Simulation summary

tetragonal Ni4CaSb2 (P42/mnm, No. 136) / PBEsol+DMFT / largest lasting moment of a d shell in the paramagnet: 0.138 μB / largest instantaneous moment of a d shell: 0.982 μB / mass enhancement of the quasiparticles: 1.544
RhGa4 (P-421c) / PBEsol+DMFT / largest lasting moment of a d shell in the paramagnet: 0.044 μB / largest instantaneous moment of a d shell: 1.178 μB / mass enhancement of the quasiparticles: 1.035
monoclinic PdPtF5 (C2/c, No. 15) / PBEsol+DMFT / largest lasting moment of a d shell in the paramagnet: 1.562 μB / largest instantaneous moment of a d shell: 1.705 μB
Sr2FeNbO6 (Fm-3m), Cd substituting for Fe, 1 in 4 / PBEsol+DMFT / largest lasting moment of a d shell in the paramagnet: 4.493 μB / largest instantaneous moment of a d shell: 4.549 μB
tetragonal HgCr2Se4 (mercury chromium selenide) (I41/amd, No. 141), Au dopant on a Hg site (Au_Hg), 1 in every 4 substituted / PBEsol+DMFT / largest lasting moment of a d shell in the paramagnet: 3.267 μB / largest instantaneous moment of a d shell: 3.478 μB
tetragonal ZnCo3Y2Ge4 (P-4m2, No. 115), neutral Co vacancy defect (Vac_Co) (5-fold site), cell size N_atoms = 30 / PBEsol+DMFT / largest lasting moment of a d shell in the paramagnet: 0.601 μB / largest instantaneous moment of a d shell: 1.503 μB
tetragonal Ga2Pd3Mn (P4/mmm, No. 123) / PBEsol+DMFT / largest lasting moment of a d shell in the paramagnet: 3.955 μB / largest instantaneous moment of a d shell: 4.031 μB
V4Fe5Ga (P4/mmm) / PBEsol+DMFT / largest lasting moment of a d shell in the paramagnet: 0.757 μB / largest instantaneous moment of a d shell: 1.871 μB / mass enhancement of the quasiparticles: 1.792
cubic Ir7Cr (Fm-3m, No. 225), Pt dopant on an Ir site (Pt_Ir) (next to 12 Ir), 1 in every 28 substituted / PBEsol+DMFT / largest lasting moment of a d shell in the paramagnet: 1.319 μB / largest instantaneous moment of a d shell: 2.437 μB
CuF3 (P6322), Cd substituting for Cu, 1 in 6 / PBEsol+DMFT / largest lasting moment of a d shell in the paramagnet: 1.798 μB / largest instantaneous moment of a d shell: 1.849 μB
ScZrRuCo (P4mm) / PBEsol+DMFT / largest lasting moment of a d shell in the paramagnet: 0.270 μB / largest instantaneous moment of a d shell: 1.462 μB
IrCo2Ga (F-43m), Mn substituting for Co (next to 4 Co and 4 Ir), 25% Mn / PBEsol+DMFT / largest lasting moment of a d shell in the paramagnet: 3.435 μB / largest instantaneous moment of a d shell: 3.627 μB
orthorhombic Sn8AuNiSb10 (Cmmm, No. 65) / PBEsol+DMFT / largest lasting moment of a d shell in the paramagnet: 0.120 μB / largest instantaneous moment of a d shell: 0.986 μB / mass enhancement of the quasiparticles: 1.055
trigonal FeRbS2O8 (P-3, No. 147) / PBEsol+DMFT (remark: not the ground state) / largest lasting moment of a d shell in the paramagnet: 4.725 μB / largest instantaneous moment of a d shell: 4.750 μB
tetragonal MoSi7C8 (I-4m2, No. 119) / PBEsol+DMFT / largest lasting moment of a d shell in the paramagnet: 1.346 μB / largest instantaneous moment of a d shell: 2.083 μB
monoclinic Cu6Ni4RuCo (Cm, No. 8) / PBEsol+DMFT / largest lasting moment of a d shell in the paramagnet: 0.980 μB / largest instantaneous moment of a d shell: 1.625 μB / mass enhancement of the quasiparticles: 2.033
Mn2Ni4Au2N (I4/mmm) / PBEsol+DMFT (remark: not the ground state) / largest lasting moment of a d shell in the paramagnet: 3.546 μB / largest instantaneous moment of a d shell: 3.710 μB
cubic Co6Ti2B (1 1 1) (Fm-3m, No. 225), slab thickness = 12.5 Å / PBEsol+DMFT / largest lasting moment of a d shell in the paramagnet: 0.478 μB / largest instantaneous moment of a d shell: 1.613 μB / mass enhancement of the quasiparticles: 1.716
hexagonal Fe2Mn3Si3 (P63/mcm, No. 193) / PBEsol+DMFT / largest lasting moment of a d shell in the paramagnet: 0.854 μB / largest instantaneous moment of a d shell: 2.129 μB
tetragonal GaCo8 (I4/mmm, No. 139) / PBEsol+DMFT / largest lasting moment of a d shell in the paramagnet: 0.701 μB / largest instantaneous moment of a d shell: 1.577 μB / mass enhancement of the quasiparticles: 2.083
cubic Co2TiSi (1 1 0) (Fm-3m, No. 225), slab thickness = 8.0 Å / PBEsol+DMFT / largest lasting moment of a d shell in the paramagnet: 0.311 μB / largest instantaneous moment of a d shell: 1.593 μB / mass enhancement of the quasiparticles: 1.489
trigonal Co2Ru3Mo2 (P3m1, No. 156) / PBEsol+DMFT / largest lasting moment of a d shell in the paramagnet: 0.924 μB / largest instantaneous moment of a d shell: 1.768 μB
tetragonal ZnRh2 (0 0 1) (I4/mmm, No. 139), slab thickness = 5.5 Å / PBEsol+DMFT / largest lasting moment of a d shell in the paramagnet: 0.366 μB / largest instantaneous moment of a d shell: 1.228 μB / mass enhancement of the quasiparticles: 1.544
ZrFe4Si2 (P42/mnm), (100) surface, 6.8 Å film / PBEsol+DMFT / largest lasting moment of a d shell in the paramagnet: 1.981 μB / largest instantaneous moment of a d shell: 2.437 μB